Crystal	Case	Functional	Remark	Initial-state part of the Ga 2p shift (relative to the mean line inside the GaN without the defect) [eV]	Final-state (screening) part of the Ga 2p shift (relative to the mean line inside the GaN without the defect) [eV]
SiO₂/GaN (polar faces)	Ga atom (bonded to 3 N at 1.98 to 2.01 Å; 0.0 Å from the defect's centre; 0.6 Å into the GaN from the interface at the Ga face (0001) of GaN) at a Ga dangling bond (backed by three N) (charge 0; spin moment 1 μB; 0.6 Å into the GaN from the interface at the Ga face (0001) of GaN) in a stack	PBEsol ΔSCF on HSE06 geometries	atoms' shifts narrowly missed their lab check; one small model of the interface	-0.13	-0.16